compound & space group & system & functional & remark & result \\
\hline
SnSbAs$_{2}$ & R3m & Pb-on-Sb substitution, 1/7 substitution & HSE06 hybrid DFT & doubtful: it includes the strain energy of another functional's geometry & ΔE$_{sub}$ -0.1 eV \\
Sc$_{4}$GaGeC$_{2}$(11$\bar{2}$0) surface & P$\bar{6}$m2 & thickness t = 6.5 Å & DFT (PBEsol) & - & surface formation energy 1.4 J m-2 \\
Ta$_{5}$Pt(100) surface & Cmmm & thickness t = 10.0 Å & HSE06 hybrid DFT & doubtful: it includes the strain energy of another functional's geometry & surface formation energy 3.0 J m-2 \\
Ca$_{3}$Pd$_{8}$Au & Cm & neutral Ca vacancy (next to 3 Au, 1 Ca and 12 Pd), supercell size: 36 atoms, reference: pure elements & r2SCAN meta-GGA & - & formation energy 3.9 eV \\
PtAu4Ag4 & I4/mmm & - & EAM (force field) & - & average volume per atom 16 Å^3/atom \\
titanium aluminium carbide 312 (Ti$_{3}$AlC$_{2}$) & P6$_{3}$/mmc & Pb-on-Ti substitution (6-fold site), 1/24 substitution & r2SCAN meta-GGA & - & density of states within about 0.4 eV of the Fermi energy 0.285 states/eV per atom \\
Nb$_{6}$RhAu & Pm$\bar{3}$ & Pt-on-Au substitution, 1/4 substitution & DFT (PBEsol) & - & ΔE$_{sub}$ -1.1 eV \\
PdNi$_{7}$ & R$\bar{3}$m & Cu-on-Ni substitution (site 3 of 4), 3.57% Cu doping & DFT (PBEsol) & - & lattice constant a 2.515 angstrom; c-axis lattice parameter 48.48 angstrom; average distance from the impurity site to the 12 nearest atoms 2.486 angstrom; per-atom volume change ΔV/V$_{0}$ 0.246 % \\
Hg$_{3}$S$_{2}$Se(11$\bar{2}$0) surface & P3m1 & thickness t = 6.3 Å & r2SCAN meta-GGA & - & ionisation energy 5.7 eV \\
CaPbHgO$_{2}$Cl$_{2}$ & Cm & - & HSE06 hybrid DFT & - & lattice constant a 12.07 angstrom; b 3.751 angstrom; c-axis lattice parameter 7.707 angstrom; calculated density 6.185 g cm⁻³; average distance from each atom to its closest neighbor 2.377 angstrom; mean separation ⟨d⟩ between lead and its 3 closest neighbors 2.343 angstrom \\
Fe$_{4}$Ir$_{3}$Ni & C2/m & Cu-on-Fe substitution, 1/16 substitution & DFT (PBEsol) & not the ground state & density of states within about 0.4 eV of the Fermi energy 1.246 states/eV per atom; spin polarization near the Fermi level 9.44 %; M$_{tot}$ per cell 33.85 Bohr magnetons; maximum local spin moment 2.304 Bohr magnetons \\
ScBi$_{3}$O$_{6}$ & P2$_{1}$/c & - & HSE06 hybrid DFT & - & theoretical min. direct gap 3.486 eV \\